DFT results

1. Ta4Ru2NiPdSn4 [I-4]: r2SCAN+rVV10 Ta2RuNiSn2–Ta2RuPdSn2 mixing energy (I-42d endmembers as reference) 2.792 meV/atom